Computed values

GGA-PBEsol predicts that the band of the bend of OH bonded to Si (mixed with the Si-O stretch of OH bonded to Si; motion of the slab's own bonds; 2 modes per cell) at the reacting site before the step Mo(CO)6 → Mo(CO)5* + CO on SiO<sub>2</sub>(101) (α-cristobalite, 4.9 single silanols/nm²) (1.6 nm² cell) (remark: not checked against measurements) has an infrared intensity I<sub>⊥</sub> (per cell, field perpendicular to the surface plane) of 25 km/mol.